- low-density a-InGaZnO4 model with ρ = 5.24 g·cm⁻³, O atom (neighbours Ga at 1.91 Å (which has 4 O), Zn at 1.95 Å (4 O), In at 2.17 Å (5 O)), defect-free, melt-quenched sample 1, broadened by 1 eV, energy scale aligned to the experimental peak of ZnO: LAK with a full core hole on r²SCAN geometries (remark: not checked against measurements; a learned potential made the glass) O K-edge XANES peak height (absolute cross section, peak 1 of 3) 1.10 Mb, O K-edge absorption cross section at the 2nd of 3 peaks 0.66 Mb, maximum cross-section of the 3rd of 3 peaks in the O K-edge absorption spectrum 0.56 Mb